Ti₃SiGe₂ (space group P6₃/mmc), neutral V_Ti defect (next to 6 Ge), 36-atom simulation cell, with respect to the elemental phases | HSE06 (remark: doubtful: it includes the strain energy of another functional's geometry) | formation enthalpy: 3.57 eV
Ag₄Au (space group R-3m), (10-11)-oriented surface, 4.9 Å slab | vdW-DF-C09 | workfunction: 4.61 eV
Cs₃HoY₂Se₆ (space group C2/m) | GGA-PBEsol | net magnetic moment μ: 0.33 Bohr magnetons per atom
AgVTiZr₃ (space group I4/mmm) | PBEsol+SOC (remark: doubtful) | density of states within about 0.4 eV of the Fermi energy: 1.256 states/eV per atom | maximum local spin moment: 1.100 Bohr magnetons | max. abs. orbital moment on a single atom: 0.031 Bohr magnetons
Zn₂MgSrGe₂, (11-20) slab, roughly 9 angstroms thick, using the ordered phase's crystallographic axes, outermost zinc atoms replaced by silver | GGA-PBEsol | ⟨d_NN⟩: 2.676 Å | separation of the outermost nuclei along the surface normal: 6.732 Å | nearest-neighbour separation between a substitutional atom and the host film: 2.580 Å
orthorhombic palladium monosilicide, In_Pd defect, 1 out of 16 | OFR2 | density of states within about 0.4 eV of the Fermi energy: 0.323 states/eV per atom
Pt₉Fe₂V (space group P4/mmm) | GGA-PBEsol | net magnetic moment μ: 0.82 Bohr magnetons per atom
ZrTiSe4 (space group P2/m), S substituting for Se (next to 2 Ti and 1 Zr), 1 in 16 | HSE06+D3(BJ) | density of states within about 0.4 eV of the Fermi energy: 0.080 states/eV per atom